First-principles data

Experiment gives CuGaO2 (delafossite) an optical gap of 3.6 eV (direct absorption edge). Within PBE, 2H-CuGaO2 [P63/mmc] is found to have a computed band gap of 0.97 eV. orthorhombic AuAgO [Cmme, #67] was studied in PBE, where its computed band gap equals 0.46 eV. tetragonal ordered Al0.5Ga0.5P0.5As0.5 [P-4m2, #115] (4:4 superlattice) was studied in HSE06@PBE, where its computed band gap equals 1.78 eV. Within PBEsol, monoclinic LuCsSeS [P21/m, #11] (2:2 superlattice) is found to have a computed band gap of 1.62 eV. A sheet of PbHgTe2 (two layers, parallel, Te over Te) was studied in r2SCAN+D3(BJ) (remark: doubtful), where its computed band gap equals 0.61 eV. trigonal ordered Hf0.5Ti0.5N [P-3m1, #164] was studied in LDA, where its computed band gap equals 0.00 eV. trigonal ordered Mg0.5Zn0.5SiN2 [P3m1, #156] (2:2 superlattice) was studied in revPBE+D3(BJ), where its computed band gap equals 0.71 eV. Within r2SCAN, rhombohedral ordered In0.5Al0.5ScO3 [R3, #146] is found to have a computed band gap of 4.71 eV. monoclinic TiNbTaCN2 [Pm, #6] (1:1 superlattice) was studied in AM05, where its computed band gap equals 0.00 eV. Within mBJ, YScIn2Al2N6 [P3m1] (2 + 2 superlattice) (remark: doubtful: the cell may not be fully relaxed) is found to have a computed band gap of 2.22 eV. In the lab, Si (Fd-3m) shows a band gap of 1.12 eV (adamantine, 300 K). Within PBEsol0, diamond cubic silicon is found to have a computed band gap of 1.92 eV. Li4Hf2TaV [Pmm2] (2 + 2 superlattice) was studied in PBE, where its computed band gap equals 0.00 eV.